DFT results

Q: What does rev-vdW-DF2 give for the reaction Ir(EtCp)(cod)* → Ir(cyclo[CCH2CH2CHCHCH2CH2CH])(EtCp)* + H* on Ir(211) precovered with 7.7 NH per nm² (1.82 nm² cell, cod: 1,5-cyclooctadiene) (remark: this method missed its lab check on clean surfaces' barriers; the clean surface was searched harder than the layer; it binds differently on the clean surface)?
A: The difference in gas-referenced transition-state energy between the covered and clean surfaces (covered − clean) is 4.02 eV.